DFT results

1. orthorhombic Ta<sub>3</sub>N<sub>5</sub>, Re<sub>Ta</sub> (site 2 of 2), site fraction 1/18: HSE06 hybrid DFT (remark: doubtful) calculated widest gap near the Fermi level 1.098 eV
2. SnTiZr<sub>2</sub> [#123], Ta<sub>Zr</sub>, site fraction 1/16: GGA-PBEsol density of states within about 0.4 eV of the Fermi level 1.179 states/eV per atom
3. Al<sub>4</sub>Ga<sub>3</sub>MgBa<sub>2</sub> [#115], Vac<sub>Al</sub>[0] (site 3 of 3), vs. pure elements, 30 atoms/cell: HSE06 hybrid DFT (remark: doubtful: it includes the strain energy of another functional's geometry) defect formation energy 0.68 eV
4. cinnabar-type HgTe, Mn<sub>Hg</sub>, site fraction 1/12: TASK net spin moment of the cell 5.004 μB, largest spin moment on one atom 4.542 μB
5. Y3Pd2Al7 [R-3m], Si substituting for Al (6-fold site), 14.3% Si: rMGGAC (remark: doubtful: the average over energy may be far from the value at the Fermi level itself, and can even change the other way) density of states within about 0.4 eV of the Fermi level 0.383 states/eV per atom
6. (11-20)-oriented Cd<sub>2</sub>Mg<sub>2</sub>KAs<sub>3</sub> surface [#166], 6.6-Å-thick slab: r2SCAN meta-GGA calculated band gap 1.06 eV
7. (100)-oriented B<sub>3</sub>N<sub>2</sub>P surface [#119], 6.9-Å-thick slab: r2SCAN+D3(BJ)-ATM electron affinity 4.40 eV
8. YBa<sub>2</sub>O<sub>3</sub>F [#129], Rb<sub>Ba</sub> (5-fold site), site fraction 1/8: r2SCAN meta-GGA substitution energy 4.33 eV
9. B<sub>2</sub>O<sub>3</sub>-II: DD-r2SCANH calculated widest gap near the Fermi level 12.78 eV, calculated gap between filled and empty levels 12.78 eV; vs measured: B2O3 (amorphous): optical gap = 7.2 eV (UV absorption edge)
10. Ag<sub>3</sub>CuSb<sub>4</sub>S<sub>8</sub> [#6]: PET-MAD-S 1.6 (machine-learned potential) transverse speed of sound in a polycrystal 1.578 km/s, elastic Debye temperature 185.1 K
11. SnAu<sub>2</sub>BaSe<sub>2</sub>S<sub>2</sub> [#5]: GGA-PBEsol hole mass (harmonic mean over directions) 0.499 m_e, energy of mixing from BaAu2SnS4 and BaAu2SnSe4 in the I222 structure 5.261 meV/atom
12. NbHf<sub>4</sub>C<sub>5</sub> [#87], Mo<sub>Nb</sub>, site fraction 1/4: r2SCAN meta-GGA density of states within about 0.4 eV of the Fermi level 0.226 states/eV per atom
13. (110)-oriented Au<sub>2</sub>Pd<sub>8</sub>Te surface [#12], 11.6-Å-thick slab: PET-MAD-S 1.6 (machine-learned potential) surface energy 1.47 J/m2
14. SiS<sub>2</sub> [#14], In<sub>Si</sub>, doped with 25% indium: r2SCAN+D3(BJ) net spin moment of the cell 1 μB, largest spin moment on one atom 0.339 μB
15. CaLa2ZrO6 [P21/c], (010) surface, 12.0 Å film: HSE06 hybrid DFT ionization energy 6.19 eV
16. (10-10)-oriented Pd<sub>6</sub>Ge<sub>2</sub>As surface [#189], 17.8-Å-thick slab: GGA-PBEsol work function 4.80 eV
17. (100)-oriented TlHBr<sub>2</sub> surface [#140], 3.7-Å-thick slab: SevenNet-0 (machine-learned potential) surface energy 0.07 J/m2
18. (10-10)-oriented Cu<sub>2</sub>Pt<sub>3</sub> surface [#164], 9.4-Å-thick slab: SevenNet-0 (machine-learned potential) surface energy 1.86 J/m2
19. NiLaO<sub>3</sub> [#167], P<sub>Ni</sub>, site fraction 1/8: HSE06 hybrid DFT substitution energy -11.30 eV
20. Y<sub>2</sub>GeO<sub>5</sub> [#15], Co<sub>Ge</sub>, site fraction 1/4: r2SCAN meta-GGA net spin moment of the cell 5 μB, largest spin moment on one atom 3.072 μB
21. Au<sub>2</sub>PtLa<sub>8</sub> [#12]: HSE12s density of states within about 0.4 eV of the Fermi level 0.814 states/eV per atom
22. (0001)-oriented heazlewoodite-type Ni<sub>3</sub>Se<sub>2</sub> surface, 19.0-Å-thick slab: v2-sregTM calculated band gap 0.00 eV
23. Mo<sub>8</sub>VTaSi<sub>6</sub> [#5], neutral vanadium antisite on the silicon site (next to 8 Mo and 2 Si), vs. pure elements, 32 atoms/cell: PET-OMat-S (machine-learned potential) defect formation energy 1.45 eV
24. Sc<sub>4</sub>P<sub>3</sub>Te [#194], Vac<sub>P</sub>[0] (site 1 of 2), vs. pure elements, 48 atoms/cell: HSE06 hybrid DFT (remark: doubtful: it includes the strain energy of another functional's geometry) defect formation energy 3.72 eV